We ran DFT (r2SCAN) on the (011̄2) rhombohedral Ag1 F3 Mg1 surface [#167] (terminated by AgF over F, from the bulk band edges) and found that its conduction band minimum below the vacuum level is 3.78 eV.